Relaxed structures from a DFT study of an O vacancy near the interface of amorphous HfO2 on amorphous SiO2

They can include metastable forms and reference structures, such as a clean host or a free molecule. Learned potentials proposed many of the starting structures, and made any amorphous part.

A reaction's end (H2Hf40O149Si35), relaxed in r2SCAN:
226
Lattice="11 0 0 0 11 0 0 0 24.3671" pbc="T T T"
O 7.073 3.868 0.049
Hf 8.055 7.497 0.119
Hf 3.219 10.775 0.126
Si 7.911 2.472 0.181
O 1.214 3.372 0.625
O 6.856 1.399 0.859
Hf 4.299 7.673 0.913
O 9.223 2.858 1.106
H 1.402 7.253 1.062
H 1.602 7.98 1.065
Hf 10.633 4.489 1.22
O 6.213 8.086 1.17
O 1.636 0.188 1.306
O 9.041 8.972 1.281
Hf 7.168 10.16 1.421
Hf 10.664 10.641 1.451
O 8.651 6.329 1.831
O 8.818 0.338 1.915
O 3.975 0.894 1.887
O 3.377 9.255 1.927
Hf 2.24 2.077 2.043
O 0.656 5.811 2.298
O 4.1 3.407 2.541
O 3.483 6.707 2.509
Hf 5.597 1.992 2.678
O 0.194 9.022 2.651
O 0.013 1.328 2.764
O 5.838 10.807 2.922
O 7.305 3.09 2.983
Hf 9.124 1.971 3.146
O 9.752 4.168 3.225
Hf 1.675 7.638 3.225
Hf 9.282 8.13 3.184
O 7.538 9.095 3.197
Hf 7.86 5.065 3.32
O 1.389 3.388 3.404
Hf 3.714 10.481 3.486
Hf 4.012 5.109 3.706
O 5.957 5.541 3.706
O 2.47 0.997 3.898
Hf 0.378 4.997 4.338
O 10.902 7.133 4.33
O 8.127 0.616 4.351
O 8.318 6.696 4.477
O 2.683 8.799 4.514
O 5.27 1.696 4.607
O 2.183 5.97 4.596
Hf 6.71 10.019 4.801
Hf 1.118 1.984 5.016
O 10.001 2.328 5.138
O 9.243 9.11 5.16
O 4.715 10.138 5.177
O 3.864 3.886 5.341
O 7.647 4.426 5.485
O 6.147 8.135 5.466
O 0.276 0.148 5.638
O 4.45 6.291 5.613
O 1.268 3.883 5.83
Hf 6.522 6.205 5.835
Hf 9.193 0.307 6.031
O 10.169 5.324 6.008
Hf 9.768 7.362 6.119
Hf 4.111 8.371 6.13
Hf 4.444 2.197 6.342
O 2.418 1.633 6.609
Hf 9.123 3.611 6.594
Hf 2.746 5.152 6.607
O 7.296 10.615 6.663
O 8.387 1.811 7.117
O 8.076 6.835 7.123
O 0.433 8.033 7.09
Hf 0.827 10.062 7.182
O 2.775 9.709 7.35
O 4.882 0.54 7.521
O 3.134 7.024 7.463
O 5.926 2.865 7.583
O 9.797 10.271 7.715
O 3.419 3.67 7.945
O 5.079 8.723 7.889
O 10.997 3.045 7.988
O 1.243 5.502 8.046
O 5.86 5.757 8.025
Hf 6.776 0.942 8.191
Hf 1.821 2.225 8.507
O 8.802 4.231 8.491
O 0.865 0.448 8.643
Hf 1.644 7.417 8.778
Hf 4.027 10.319 8.943
Hf 7.816 6.031 8.978
Hf 5.121 3.98 9.233
Hf 10.825 4.614 9.249
O 9.792 6.457 9.339
Hf 4.894 7.352 9.336
O 3.314 1.243 9.496
O 8.433 1.095 9.615
O 0.413 8.934 9.578
O 6.105 10.423 9.575
O 3.18 8.465 9.667
Hf 10.09 10.77 9.695
O 6.928 7.573 9.825
O 3.834 5.742 9.903
O 5.964 2.174 10.04
O 6.873 4.606 10.183
O 1.389 3.516 10.262
O 1.102 6.279 10.514
Hf 7.977 2.881 10.557
O 9.059 9.244 10.644
O 9.841 3.67 10.893
Hf 10.431 7.672 10.931
O 3.994 3.604 10.995
Hf 7.058 9.339 10.991
O 10.839 0.884 11.098
O 5.129 8.301 11.287
O 3.903 10.557 11.253
Hf 4.209 1.639 11.382
Hf 2.602 5.042 11.427
Hf 0.277 2.583 11.887
O 9.036 6.627 11.983
Si 4.194 9.28 12.198
O 7.354 10.879 12.152
O 2.376 1.858 12.321
O 7.855 2.42 12.426
O 0.377 7.982 12.6
O 5.437 1.542 12.906
Si 7.006 1.172 13.044
O 1.044 4.333 12.951
O 3.522 5.885 12.954
O 7.296 8.205 12.995
O 2.955 8.664 13.027
Si 8.442 7.08 13.391
O 5.24 9.73 13.39
Si 1.865 1.412 13.83
O 0.331 1.879 13.764
O 2.015 10.843 14.003
Si 0.095 7.65 14.146
Si 6.181 8.662 14.148
O 9.664 4.169 14.268
O 7.76 5.911 14.269
Si 4.351 6.022 14.325
Si 0.263 4.577 14.402
O 5.376 7.297 14.392
O 9.496 7.856 14.358
Si 2.36 9.339 14.39
O 7.462 0.897 14.573
O 5.112 4.602 14.566
O 0.448 6.16 14.615
O 2.807 2.178 14.875
O 1.038 8.644 14.989
Si 8.455 4.767 15.196
O 7.052 9.37 15.313
O 3.477 9.314 15.559
O 3.462 6.266 15.675
O 7.253 3.818 15.772
O 0.738 3.891 15.784
Si 7.671 10.842 15.759
Si 5.628 3.91 15.948
O 4.954 2.462 16.26
O 9.209 10.896 16.299
Si 3.399 2.013 16.369
O 9.232 5.394 16.472
O 3.085 0.522 16.88
O 0.295 1.458 16.859
O 6.813 0.276 17.047
Si 3.369 9.954 17.041
Si 0.894 2.972 17.101
Si 4.17 6.195 17.139
O 5.073 4.839 17.177
O 2.499 2.934 17.359
O 5.231 7.386 17.431
Si 10.011 0.672 17.49
O 4.74 9.882 17.814
O 2.329 9.065 17.905
Si 8.906 5.726 18.017
O 7.53 6.508 18.045
Si 6.181 10.379 18.212
O 9.143 1.834 18.252
O 3.023 6.436 18.253
O 0.143 3.523 18.438
Si 6.413 7.513 18.532
O 7.015 9.019 18.523
O 10.059 6.629 18.67
O 10.396 10.625 18.67
O 8.689 4.359 18.838
Si 2.572 7.845 18.954
Si 9.693 3.127 19.076
O 6.049 0.279 19.517
O 1.224 7.531 19.722
O 5.941 7.085 20.035
Si 10.675 7.274 20.008
O 3.696 8.343 20.023
Si 9.973 10.291 20.21
O 9.978 8.684 20.384
O 8.47 10.8 20.532
Si 7.062 0.56 20.719
O 9.726 2.879 20.69
O 7.249 2.149 20.794
Si 4.739 7.587 20.999
O 10.992 0.045 21.215
O 10.545 6.228 21.245
Si 8.404 2.896 21.637
O 3.904 6.377 21.697
O 7.873 4.385 21.951
O 6.306 0.072 22.053
O 5.356 8.588 22.132
Si 0.617 0.489 22.643
O 5.268 4.353 22.583
Si 1.966 8.296 22.616
O 0.892 2.127 22.665
O 2.64 4.212 22.814
Si 3.929 5.223 22.866
Si 10.682 6.439 22.85
O 2.102 10.872 22.859
Si 6.077 9.784 22.961
O 8.518 2.106 23.07
Si 6.759 4.751 23.073
O 1.199 6.938 23.226
O 9.618 7.532 23.322
O 6.896 6.293 23.436
Si 1.977 2.931 23.553
O 7.463 9.383 23.703
O 10.388 5.121 23.764
O 3.045 8.648 23.875
O 10.662 10.995 23.862
O 3.062 1.961 24.274
O 4.044 5.985 24.273
O 5.215 10.251 24.273

A reaction's end (H2Hf40O149Si35), relaxed in r2SCAN:
226
Lattice="11 0 0 0 11 0 0 0 24.3671" pbc="T T T"
O 7.024 3.824 0.091
Hf 7.906 7.443 0.138
Si 7.906 2.456 0.183
Hf 3.219 10.717 0.195
O 1.137 3.311 0.577
O 6.87 1.369 0.869
Hf 4.235 7.621 0.871
H 1.578 7.765 0.891
O 9.223 2.885 1.076
H 1.592 7.029 1.053
Hf 10.632 4.579 1.187
O 6.131 8.103 1.168
O 9.027 8.894 1.238
O 1.577 0.122 1.28
Hf 7.146 10.158 1.399
Hf 10.621 10.564 1.409
O 8.662 6.248 1.783
O 8.815 0.294 1.917
O 3.918 0.878 1.899
O 3.372 9.238 1.938
Hf 2.125 1.999 2.04
O 0.712 5.743 2.349
O 4.118 3.406 2.528
O 3.489 6.679 2.514
O 0.2 8.94 2.594
O 0.014 1.302 2.694
Hf 5.577 1.98 2.666
O 5.821 10.791 2.908
O 7.308 3.047 2.989
Hf 9.145 1.952 3.122
O 9.77 4.147 3.217
Hf 1.688 7.604 3.225
Hf 9.281 8.094 3.167
O 7.546 9.078 3.174
Hf 7.872 5.013 3.313
O 1.399 3.324 3.433
Hf 3.713 10.455 3.507
Hf 4.029 5.083 3.7
O 5.974 5.518 3.7
O 2.423 0.932 3.897
O 8.147 0.6 4.341
Hf 0.396 4.95 4.349
O 10.912 7.1 4.321
O 8.331 6.667 4.447
O 2.695 8.768 4.516
O 5.249 1.673 4.593
O 2.197 5.942 4.611
Hf 6.723 10.006 4.782
Hf 1.143 1.958 5.06
O 10.028 2.308 5.123
O 9.262 9.086 5.135
O 4.73 10.122 5.185
O 3.893 3.875 5.346
O 7.663 4.403 5.474
O 6.168 8.122 5.451
O 4.47 6.284 5.61
O 0.293 0.122 5.661
Hf 6.54 6.191 5.815
O 1.298 3.862 5.85
Hf 9.21 0.279 6.021
O 10.184 5.299 6.011
Hf 9.795 7.341 6.105
Hf 4.133 8.354 6.131
Hf 4.471 2.191 6.349
O 2.453 1.615 6.624
Hf 9.136 3.588 6.589
Hf 2.773 5.145 6.606
O 7.308 10.598 6.647
O 8.412 1.786 7.106
O 8.095 6.819 7.101
O 0.451 8.009 7.084
Hf 0.834 10.037 7.215
O 2.786 9.694 7.356
O 4.906 0.53 7.52
O 3.169 7.011 7.473
O 5.959 2.855 7.581
O 9.799 10.258 7.723
O 3.446 3.659 7.946
O 5.102 8.721 7.883
O 0.013 3.031 7.984
O 1.269 5.492 8.042
O 5.88 5.748 8.016
Hf 6.802 0.925 8.184
Hf 1.843 2.222 8.516
O 8.815 4.218 8.481
O 0.875 0.449 8.656
Hf 1.672 7.405 8.78
Hf 4.051 10.312 8.94
Hf 7.836 6.026 8.961
Hf 5.141 3.975 9.233
Hf 10.843 4.608 9.235
O 9.813 6.451 9.322
Hf 4.919 7.343 9.325
O 3.335 1.239 9.492
O 8.453 1.099 9.608
O 0.437 8.93 9.558
O 6.136 10.415 9.567
O 3.206 8.457 9.667
Hf 10.101 10.781 9.701
O 6.958 7.573 9.806
O 3.856 5.738 9.904
O 5.981 2.173 10.04
O 6.891 4.609 10.178
O 1.406 3.516 10.257
Hf 7.993 2.886 10.548
O 1.124 6.274 10.508
O 9.085 9.242 10.642
O 9.857 3.681 10.884
Hf 10.448 7.665 10.916
O 4.013 3.604 10.996
Hf 7.082 9.333 10.989
O 10.845 0.891 11.109
O 3.939 10.555 11.23
O 5.158 8.289 11.269
Hf 4.226 1.638 11.38
Hf 2.627 5.045 11.435
Hf 0.288 2.597 11.882
O 9.05 6.621 11.962
O 7.384 10.881 12.142
Si 4.219 9.272 12.171
O 2.389 1.865 12.312
O 7.873 2.426 12.416
O 0.393 7.956 12.589
O 5.459 1.536 12.899
Si 7.03 1.173 13.034
O 1.071 4.339 12.953
O 3.551 5.889 12.96
O 7.322 8.204 12.984
O 2.958 8.674 12.97
Si 8.46 7.068 13.374
O 5.266 9.722 13.36
Si 1.869 1.421 13.819
O 0.341 1.909 13.764
O 1.977 10.845 13.955
Si 0.114 7.633 14.138
Si 6.208 8.668 14.136
O 7.776 5.899 14.248
O 9.69 4.174 14.27
Si 4.388 6.025 14.33
O 9.516 7.836 14.346
Si 2.355 9.348 14.33
Si 0.29 4.57 14.409
O 5.409 7.303 14.391
O 7.485 0.907 14.564
O 5.145 4.601 14.562
O 0.479 6.153 14.625
O 2.822 2.168 14.866
O 1.057 8.64 14.964
Si 8.476 4.772 15.191
O 7.082 9.386 15.294
O 3.503 9.348 15.46
O 3.515 6.27 15.686
Si 7.73 10.846 15.737
O 7.283 3.81 15.764
O 0.752 3.889 15.8
Si 5.659 3.898 15.939
O 4.98 2.448 16.237
O 9.285 10.896 16.23
Si 3.422 2.015 16.359
O 9.237 5.423 16.465
O 3.115 0.526 16.871
O 0.339 1.448 16.863
Si 3.433 9.96 16.951
O 6.946 0.281 17.07
Si 0.918 2.968 17.115
O 5.105 4.81 17.178
Si 4.209 6.172 17.157
O 2.527 2.937 17.355
Si 10.049 0.651 17.46
O 5.281 7.339 17.494
O 4.853 9.868 17.614
O 2.425 9.063 17.822
Si 8.94 5.701 18.029
O 7.614 6.553 18.119
O 9.176 1.792 18.249
O 3.026 6.411 18.233
Si 6.227 10.376 18.177
O 0.151 3.496 18.455
Si 6.451 7.507 18.605
O 7.028 9.024 18.573
O 10.401 10.576 18.625
O 10.152 6.481 18.727
O 8.661 4.302 18.777
Si 2.633 7.86 18.892
Si 9.686 3.102 19.068
O 5.991 0.289 19.465
O 1.238 7.687 19.611
O 3.801 8.317 19.919
Si 10.752 7.279 19.987
O 6 7.079 20.109
Si 9.911 10.236 20.141
O 9.91 8.631 20.306
O 8.425 10.8 20.441
Si 7.016 0.552 20.665
O 9.663 2.907 20.695
O 7.197 2.142 20.776
Si 4.724 7.555 21.01
O 10.915 10.95 21.196
O 10.81 6.352 21.316
Si 8.327 2.913 21.628
O 3.938 6.265 21.613
O 6.286 0.028 21.996
O 7.767 4.386 21.997
O 5.311 8.556 22.175
Si 2.067 8.695 22.503
Si 0.477 0.398 22.637
O 0.9 1.986 22.61
O 5.16 4.235 22.667
O 2.551 4.14 22.756
Si 3.836 5.167 22.82
Si 10.633 6.838 22.858
O 1.872 10.537 22.91
O 9.15 7.382 23.036
Si 6.042 9.781 22.956
O 8.477 2.114 23.053
Si 6.637 4.697 23.132
O 0.689 8.022 23.242
Si 1.921 2.858 23.52
O 6.643 6.222 23.58
O 7.415 9.382 23.724
O 10.493 0.031 23.855
O 10.756 5.574 23.901
O 3.11 8.721 23.9
O 2.987 1.852 24.213
O 3.817 5.971 24.212
O 5.22 10.345 24.258

A reaction's end (H2Hf40O149Si35), relaxed in r2SCAN:
226
Lattice="11 0 0 0 11 0 0 0 24.3671" pbc="T T T"
O 7.152 3.895 0.076
Hf 7.969 7.496 0.148
Si 7.985 2.491 0.178
Hf 3.394 10.825 0.193
H 0.654 8.958 0.252
O 1.377 3.204 0.529
O 6.941 1.425 0.874
Hf 4.188 7.613 0.96
O 9.331 2.866 1.058
O 6.143 8.122 1.102
O 1.653 0.26 1.157
Hf 10.849 4.431 1.17
H 2.035 7.599 1.258
O 9.059 8.974 1.252
Hf 7.195 10.187 1.403
Hf 10.698 10.607 1.42
O 8.877 0.32 1.942
O 3.989 0.965 1.867
O 8.62 6.388 1.852
O 3.583 9.41 1.877
Hf 2.211 2.026 2.124
O 0.773 5.746 2.297
O 4.135 3.417 2.549
Hf 5.648 2.022 2.697
O 3.67 6.749 2.678
O 0.217 9.018 2.656
O 0.084 1.306 2.752
O 5.889 10.858 2.926
O 7.377 3.081 2.985
Hf 9.181 1.965 3.134
Hf 1.711 7.59 3.141
O 9.817 4.175 3.17
Hf 9.303 8.131 3.154
O 7.536 9.075 3.155
Hf 7.929 5.066 3.317
O 1.398 3.366 3.405
Hf 3.789 10.484 3.533
Hf 4.069 5.087 3.749
O 6.021 5.475 3.755
O 2.482 0.964 3.92
Hf 0.403 4.992 4.344
O 10.893 7.099 4.28
O 8.167 0.621 4.351
O 2.78 8.808 4.44
O 8.34 6.691 4.486
O 5.267 1.715 4.608
O 2.207 5.942 4.616
Hf 6.777 9.988 4.795
Hf 1.138 1.968 5.057
O 10.035 2.329 5.129
O 9.221 9.113 5.149
O 4.795 10.139 5.21
O 3.869 3.866 5.374
O 7.703 4.409 5.503
O 6.175 8.109 5.455
O 4.488 6.261 5.642
O 0.295 0.14 5.662
O 1.28 3.862 5.84
Hf 6.559 6.182 5.833
Hf 9.213 0.306 6.038
O 10.202 5.322 6.015
Hf 9.782 7.353 6.092
Hf 4.138 8.353 6.104
Hf 4.465 2.192 6.365
O 2.438 1.621 6.632
Hf 9.165 3.604 6.611
Hf 2.758 5.148 6.613
O 7.322 10.611 6.666
O 8.413 1.808 7.122
O 8.106 6.823 7.127
O 0.445 8.025 7.077
Hf 0.839 10.05 7.21
O 2.791 9.708 7.332
O 4.904 0.533 7.528
O 3.14 7.025 7.451
O 5.949 2.861 7.595
O 9.807 10.269 7.726
O 5.091 8.714 7.882
O 0.013 3.041 8.001
O 3.435 3.663 7.964
O 5.879 5.75 8.043
O 1.261 5.489 8.055
Hf 6.798 0.933 8.191
Hf 1.84 2.226 8.526
O 8.818 4.226 8.506
O 0.879 0.448 8.665
Hf 1.655 7.405 8.773
Hf 4.04 10.308 8.933
Hf 7.832 6.03 8.983
Hf 5.135 3.98 9.246
Hf 10.839 4.614 9.264
O 9.812 6.455 9.338
Hf 4.907 7.348 9.332
O 3.333 1.237 9.496
O 8.443 1.094 9.619
O 0.424 8.93 9.566
O 6.115 10.417 9.573
O 3.187 8.46 9.656
Hf 10.096 10.776 9.703
O 6.937 7.573 9.826
O 3.843 5.744 9.917
O 5.973 2.175 10.051
O 6.887 4.607 10.196
O 1.402 3.513 10.277
O 1.113 6.274 10.518
Hf 7.987 2.886 10.555
O 9.069 9.248 10.648
O 9.853 3.671 10.904
Hf 10.436 7.674 10.921
O 4.002 3.606 11.009
Hf 7.062 9.335 10.99
O 10.84 0.879 11.117
O 5.127 8.302 11.288
O 3.902 10.555 11.253
Hf 4.212 1.636 11.381
Hf 2.612 5.046 11.442
Hf 0.284 2.582 11.896
O 9.018 6.631 11.949
Si 4.187 9.278 12.199
O 7.344 10.877 12.151
O 2.381 1.857 12.33
O 7.857 2.421 12.423
O 0.369 7.956 12.601
O 5.434 1.546 12.908
Si 7.003 1.176 13.035
O 1.037 4.334 12.961
O 3.498 5.887 12.995
O 7.277 8.199 12.988
O 2.942 8.667 13.027
Si 8.42 7.064 13.361
O 5.223 9.727 13.401
Si 1.868 1.413 13.838
O 0.336 1.885 13.777
O 2.006 10.843 14.011
Si 0.074 7.634 14.145
Si 6.17 8.659 14.147
O 7.729 5.881 14.212
O 9.654 4.164 14.278
O 9.472 7.825 14.342
Si 0.253 4.572 14.409
Si 4.329 6.031 14.366
O 5.363 7.299 14.409
Si 2.334 9.334 14.389
O 7.455 0.907 14.563
O 5.083 4.608 14.606
O 0.44 6.154 14.633
O 2.813 2.171 14.885
O 1.002 8.649 14.98
Si 8.425 4.769 15.174
O 7.048 9.37 15.304
O 3.43 9.296 15.576
O 3.464 6.285 15.734
Si 7.655 10.847 15.74
O 7.236 3.822 15.777
O 0.727 3.888 15.794
Si 5.614 3.917 15.98
O 4.953 2.463 16.286
O 9.195 10.903 16.267
Si 3.402 2.009 16.38
O 9.171 5.453 16.437
O 0.299 1.444 16.849
O 3.093 0.519 16.896
O 6.789 0.291 17.02
Si 0.895 2.96 17.1
Si 3.347 9.946 17.052
O 5.066 4.838 17.22
Si 4.192 6.218 17.19
O 2.497 2.929 17.365
O 5.303 7.372 17.431
Si 10.005 0.66 17.458
O 4.734 9.839 17.793
Si 8.931 5.734 18.003
O 2.319 9.094 17.964
O 9.151 1.813 18.249
O 7.61 6.579 18.19
Si 6.151 10.405 18.188
O 3.076 6.505 18.331
O 0.15 3.501 18.441
O 7.015 9.075 18.53
O 10.174 6.561 18.599
Si 6.436 7.559 18.572
O 10.373 10.571 18.606
O 8.694 4.346 18.786
Si 2.572 7.895 19.038
Si 9.691 3.119 19.06
O 5.962 0.347 19.462
O 1.213 7.603 19.803
Si 10.668 7.242 19.967
O 5.905 7.17 20.056
Si 9.863 10.228 20.111
O 3.628 8.408 20.168
O 9.88 8.623 20.307
O 8.374 10.775 20.387
Si 7.007 0.584 20.647
O 9.709 2.897 20.678
O 7.236 2.165 20.756
Si 4.718 7.612 21.067
O 10.495 6.184 21.193
O 10.823 10.99 21.17
Si 8.377 2.917 21.612
O 3.956 6.33 21.694
O 6.309 0.064 21.991
O 7.847 4.401 21.95
O 5.36 8.6 22.197
Si 0.406 0.4 22.61
O 1.003 1.924 22.56
O 2.649 4.133 22.723
O 5.259 4.292 22.666
Si 10.697 6.547 22.762
O 1.083 7.46 22.751
O 1.686 10.325 22.833
Si 3.913 5.186 22.857
O 8.519 2.129 23.038
Si 6.13 9.807 22.954
Si 6.748 4.742 23.101
O 9.5 7.435 23.294
Si 2.098 2.775 23.416
O 6.825 6.286 23.453
Si 1.585 8.781 23.491
O 7.517 9.402 23.68
O 10.799 5.271 23.778
O 10.447 0.133 23.859
O 3.246 1.742 23.862
O 3.163 8.768 23.854
O 3.913 5.943 24.272
O 5.35 10.395 24.266

A reaction's end (Hf40O149Si35), relaxed in r2SCAN:
224
Lattice="11 0 0 0 11 0 0 0 24.3671" pbc="T T T"
O 7.013 3.658 0.078
Si 8.007 2.369 0.185
Hf 7.957 7.326 0.162
Hf 3.21 10.751 0.261
O 1.157 3.313 0.589
O 7.06 1.225 0.923
Hf 4.285 7.625 0.904
O 9.309 2.813 1.085
Hf 10.768 10.238 1.121
Hf 10.577 4.654 1.165
O 6.21 8.031 1.23
O 1.498 0.239 1.309
O 9.076 8.71 1.322
O 8.674 5.85 1.514
Hf 7.307 10.096 1.478
O 9.135 0.149 1.945
O 3.955 0.856 1.889
O 3.349 9.245 1.984
Hf 2.232 2.139 2.081
O 0.636 5.924 2.279
O 4.247 3.344 2.445
O 3.468 6.674 2.487
Hf 5.691 1.929 2.679
O 0.295 8.974 2.704
O 5.867 10.766 2.911
O 0.278 1.72 3.018
O 7.417 2.979 2.99
Hf 9.296 1.902 3.094
O 9.848 4.151 3.237
Hf 7.881 4.962 3.252
Hf 1.759 7.655 3.274
O 7.618 9.114 3.254
O 1.823 3.677 3.384
Hf 9.405 8.233 3.357
Hf 3.744 10.489 3.542
Hf 3.931 4.976 3.644
O 5.954 5.432 3.666
O 2.563 1.04 3.944
O 8.224 0.577 4.323
Hf 0.415 5.051 4.311
O 8.397 6.662 4.307
O 10.98 7.157 4.431
O 5.337 1.681 4.602
O 2.222 6.024 4.634
O 2.733 8.831 4.567
Hf 6.739 10.05 4.827
Hf 1.133 2.018 4.998
O 9.999 2.323 5.196
O 9.327 9.099 5.236
O 4.756 10.164 5.223
O 3.919 3.898 5.355
O 7.677 4.428 5.448
O 6.194 8.145 5.434
O 4.48 6.313 5.612
O 0.313 0.186 5.652
Hf 6.52 6.189 5.726
O 1.279 3.901 5.798
O 10.202 5.329 6.017
Hf 9.221 0.369 6.061
Hf 9.843 7.328 6.212
Hf 4.16 8.374 6.154
Hf 4.466 2.187 6.337
O 2.448 1.647 6.624
Hf 9.129 3.631 6.582
Hf 2.779 5.18 6.603
O 7.329 10.649 6.669
O 8.382 1.847 7.147
O 8.067 6.8 7.055
O 0.48 8.059 7.134
Hf 0.862 10.099 7.196
O 2.804 9.721 7.364
O 4.907 0.552 7.531
O 3.189 7.031 7.497
O 5.928 2.883 7.581
O 9.832 10.308 7.729
O 3.43 3.696 7.948
O 5.116 8.75 7.902
O 0.026 3.067 7.992
O 1.268 5.527 8.027
O 5.855 5.763 8.04
Hf 6.787 0.976 8.217
Hf 1.847 2.253 8.505
O 8.82 4.249 8.492
O 0.9 0.468 8.666
Hf 1.677 7.433 8.802
Hf 7.808 6.042 8.94
Hf 4.045 10.339 8.956
Hf 5.129 4.001 9.233
Hf 10.843 4.642 9.237
O 9.807 6.505 9.255
Hf 4.908 7.362 9.334
O 3.344 1.271 9.496
O 8.453 1.117 9.631
O 0.436 8.953 9.604
O 6.118 10.449 9.59
O 3.201 8.491 9.677
Hf 10.113 10.792 9.711
O 6.944 7.593 9.808
O 3.826 5.773 9.928
O 5.984 2.2 10.035
O 6.886 4.63 10.178
O 1.405 3.542 10.27
O 1.09 6.278 10.503
Hf 7.996 2.913 10.555
O 9.068 9.268 10.643
O 9.856 3.709 10.891
Hf 10.417 7.679 10.901
O 4.007 3.632 11.009
Hf 7.065 9.351 10.992
O 10.851 0.909 11.114
O 5.135 8.321 11.288
O 3.904 10.577 11.257
Hf 4.202 1.663 11.385
Hf 2.611 5.063 11.446
Hf 0.283 2.617 11.887
O 8.988 6.637 11.909
Si 4.186 9.294 12.197
O 7.351 10.883 12.169
O 2.379 1.881 12.33
O 7.865 2.433 12.42
O 0.358 7.93 12.583
O 5.438 1.567 12.895
Si 7.004 1.192 13.036
O 1.047 4.352 12.967
O 3.5 5.907 12.998
O 7.27 8.207 12.984
O 2.932 8.685 13.012
Si 8.404 7.055 13.333
O 5.217 9.738 13.405
Si 1.858 1.429 13.834
O 0.331 1.913 13.769
O 1.989 10.858 13.997
Si 0.065 7.628 14.132
Si 6.17 8.673 14.149
O 7.715 5.86 14.168
O 9.662 4.169 14.264
O 9.46 7.802 14.32
Si 0.259 4.579 14.416
Si 4.333 6.042 14.369
O 5.37 7.31 14.421
Si 2.317 9.349 14.374
O 7.419 0.934 14.577
O 5.079 4.612 14.598
O 0.446 6.16 14.645
O 2.807 2.173 14.887
O 0.982 8.663 14.955
Si 8.417 4.764 15.144
O 7.048 9.392 15.301
O 3.413 9.304 15.56
O 7.236 3.81 15.749
O 3.474 6.29 15.742
Si 7.662 10.866 15.74
O 0.723 3.902 15.809
Si 5.616 3.91 15.964
O 9.218 10.935 16.212
O 4.957 2.454 16.272
Si 3.404 2.007 16.378
O 9.144 5.463 16.406
O 0.314 1.455 16.841
O 3.095 0.52 16.901
Si 3.367 9.947 17.041
O 6.854 0.285 17.068
Si 0.906 2.967 17.109
O 5.079 4.827 17.211
Si 4.2 6.205 17.198
Si 10.008 0.675 17.427
O 2.509 2.936 17.364
O 5.303 7.36 17.467
O 4.778 9.849 17.737
Si 8.94 5.739 17.977
O 2.364 9.086 17.97
O 9.157 1.824 18.229
O 7.61 6.556 18.208
Si 6.184 10.382 18.205
O 3.08 6.479 18.337
O 0.168 3.488 18.464
O 10.194 6.584 18.52
Si 6.44 7.533 18.607
O 7.028 9.044 18.561
O 10.349 10.567 18.56
O 8.722 4.356 18.773
Si 2.596 7.88 19.04
Si 9.696 3.117 19.06
O 5.99 0.274 19.513
O 1.224 7.598 19.78
Si 10.676 7.248 19.904
O 5.916 7.137 20.094
Si 9.911 10.23 20.087
O 3.655 8.377 20.175
O 9.891 8.625 20.253
O 8.441 10.789 20.46
Si 7.022 0.51 20.711
O 9.668 2.88 20.676
O 7.193 2.099 20.833
O 10.455 6.18 21.108
Si 4.704 7.548 21.091
O 10.979 10.96 21.069
Si 8.358 2.867 21.638
O 3.92 6.261 21.677
O 7.787 4.329 22.017
O 6.312 10.95 22.041
O 5.335 8.473 22.287
Si 0.471 0.388 22.541
O 0.971 1.947 22.572
O 5.163 4.202 22.679
Si 10.582 6.596 22.672
O 0.93 7.542 22.724
O 2.564 4.142 22.805
Si 3.856 5.154 22.873
O 1.774 10.384 22.915
O 8.563 2.063 23.048
Si 6.064 9.724 23.028
O 9.298 7.428 23.122
Si 6.653 4.6 23.155
Si 1.923 2.846 23.54
O 6.71 6.131 23.579
O 10.406 0.048 23.689
O 10.694 5.344 23.706
Si 1.353 8.777 23.69
O 7.44 9.351 23.81
O 2.986 8.622 23.989
O 3.011 1.825 24.194
O 3.92 5.953 24.269
O 5.146 10.236 24.276
